Simulation summary

## MgO (Fm-3m, No. 225), substitutional Tc impurity at the Mg site, charge +3, spin 1, about D4h symmetry, nucleus: O with 1 Tc at 1.93 Å and 5 Mg at 2.18 to 2.36 Å, 1.93 Å from the atom with the most spin, mean of 4 alike
r2SCAN on HSE06 geometries results
remark: in a test radical the isotropic part was over 25% off the all-electron value
¹⁷O isotropic hyperfine coupling constant: -3.68 MHz
electron–nuclear dipolar coupling constant T for ¹⁷O (A∥ = A_iso + 2T): -6.46 MHz